At the LAK on r²SCAN geometries level, an In atom (bonded to 6 O; 2.71 Å from the defect) at interstitial H (charge -1; as a hydroxyl; nearest metals Ga at 2.3 Å, In at 2.5 Å, In at 2.7 Å, In at 2.7 Å and In at 2.9 Å) in amorphous oxide of In and Ga in the atomic ratio 1:1 (remark: such values missed their lab check, which had only other elements; a learned potential made the glass; metals trap two of the electrons, and in HSE06 such forms are almost never as stable as charge +1) shows a quadrupole coupling C_Q of ¹¹⁵In of -233 MHz. At the HSE06 on r²SCAN geometries level, a Zn atom (bonded to 4 O at 1.95 to 2.20 Å) in amorphous indium gallium zinc oxide with an atomic ratio of In:Ga:Zn = 2:1:2 (no defects, quench #3) (remark: such values missed their lab check; a learned potential made the glass) shows a quadrupole coupling C_Q of ⁶⁷Zn of 28.2 MHz.